DFT results

formula & space group & theory & result & measured \\
\hline
MgPtO3 & R3c & DFT (r2SCAN) & refractive index n⊥ for polarisation normal to c 2.808; nc 2.942 & - \\
rhombohedral CaIn₂SnO₆ & R3 & DFT (r2SCAN) & refractive index n⊥ for polarisation normal to c 2.030; nc 1.983 & - \\
Ca4BiPO & I4mm & DFT (r2SCAN) & refractive index n⊥ for polarisation normal to c 2.767; nc 2.666 & - \\
orthorhombic SrGeOSe₂ & P2₁2₁2₁ & DFT (r2SCAN) & refractive index for light polarized along the a axis 2.044; refractive index nb (E ∥ b) 2.224; nc 2.168 & - \\
anatase-type TaON & - & DFT (r2SCAN) & refractive index n⊥ for polarisation normal to c 2.607; nc 2.548 & - \\
hexagonal WO₃ & P6₃cm & DFT (r2SCAN) & refractive index n⊥ for polarisation normal to c 2.197; nc 2.137 & WO3 (P21/c): refractive index 2.5 (single crystal, 298 K, mean of principal indices, modified Chaulnes method) \\
tetragonal HfZrO₄ & I4₁md & DFT (r2SCAN) & refractive index n⊥ for polarisation normal to c 2.254; nc 2.134 & - \\
triclinic BaSi₇P₁₀ & P1 & DFT (r2SCAN) & RI for light linearly polarised in the direction θ = 36° (from z), φ = 86° (from x) 3.133; RI for light linearly polarised in the direction θ = 89° (from z), φ = 177° (from x) 3.150; RI for light linearly polarised in the direction θ = 54° (from z), φ = −93° (from x) 3.209 & - \\
tetragonal BaNbO₂N & P4mm & DFT (r2SCAN) & refractive index n⊥ for polarisation normal to c 2.302; nc 2.341 & - \\
Hf(H2PO4)(PO4)·2H2O & P21 & r²SCAN and r²SCAN+rVV10 & refractive index nz for z-polarised light 1.547; refractive index nb (E ∥ b) 1.556; refractive index for light polarized along the a axis 1.599 & - \\
monoclinic C₁₂H₂₂CaO₁₄ & C2 & DFT (r2SCAN) & RI for light linearly polarised in the direction θ = 55° (from z), φ = 0° (from x) 1.540; refractive index nb (E ∥ b) 1.597; RI for light linearly polarised in the direction θ = 35° (from z), φ = 180° (from x) 1.618 & - \\
orthorhombic LaCuO₃ & Ama2 & DFT (r2SCAN) & refractive index for light polarized along the a axis 2.809; refractive index nb (E ∥ b) 2.424; nc 2.173 & - \\
BaAu2GeS4 & I222 & DFT (r2SCAN) & refractive index for light polarized along the a axis 2.642; refractive index nb (E ∥ b) 2.461; nc 2.391 & - \\
orthorhombic In₂S₃ & Imm2 & DFT (r2SCAN) & refractive index for light polarized along the a axis 2.375; refractive index nb (E ∥ b) 2.392; nc 2.339 & In2S3 (γ, P-3m1): refractive index 3.06 (300 K, As-doped), refractive index 2.84 (300 K, Sb-doped) \\
monoclinic Ag₃GeF₇ & Cm & DFT (r2SCAN) & RI for light linearly polarised in the direction θ = 66° (from z), φ = 0° (from x) 1.640; refractive index nb (E ∥ b) 1.708; RI for light linearly polarised in the direction θ = 24° (from z), φ = 180° (from x) 1.761 & - \\
Hf3ZrO8 & P1 & DFT (r2SCAN) & RI for light linearly polarised in the direction θ = 5° (from z), φ = 101° (from x) 2.167; RI for light linearly polarised in the direction θ = 85° (from z), φ = −93° (from x) 2.173; RI for light linearly polarised in the direction θ = 89° (from z), φ = −2° (from x) 2.223 & - \\
AsOF3 & P1 & r²SCAN and r²SCAN+rVV10 & RI for light linearly polarised in the direction θ = 81° (from z), φ = −89° (from x) 1.463; RI for light linearly polarised in the direction θ = 9° (from z), φ = 77° (from x) 1.494; RI for light linearly polarised in the direction θ = 88° (from z), φ = −179° (from x) 1.604 & - \\
monoclinic AgAlP₂S₆ & C2 & DFT (r2SCAN) & RI for light linearly polarised in the direction θ = 1° (from z), φ = 0° (from x) 2.061; refractive index for light polarized along the a axis 2.642; refractive index nb (E ∥ b) 2.645 & - \\
Si2Se3S & Cm & DFT (r2SCAN) & RI for light linearly polarised in the direction θ = 8° (from z), φ = 180° (from x) 1.944; RI for light linearly polarised in the direction θ = 82° (from z), φ = 0° (from x) 2.046; refractive index nb (E ∥ b) 2.383 & - \\
tetragonal CdAs₂ & I4₁22 & r²SCAN and r²SCAN+rVV10 & refractive index n⊥ for polarisation normal to c 3.416; nc 3.744 & - \\
tetragonal CuGaGeS₄ & I4̄ & DFT (r2SCAN) & refractive index n⊥ for polarisation normal to c 2.671; nc 2.614 & - \\
tetragonal ZnInAlS₄ & I4̄ & DFT (r2SCAN) & refractive index n⊥ for polarisation normal to c 2.263; nc 2.250 & - \\
trigonal Mg₄CdSe₅ & P3m1 & DFT (r2SCAN) & refractive index n⊥ for polarisation normal to c 2.141; nc 2.149 & - \\
triclinic BaAg₂GeSeS₃ & P1 & DFT (r2SCAN) & RI for light linearly polarised in the direction θ = 86° (from z), φ = −135° (from x) 2.388; RI for light linearly polarised in the direction θ = 53° (from z), φ = 132° (from x) 2.533; RI for light linearly polarised in the direction θ = 37° (from z), φ = −40° (from x) 2.600 & - \\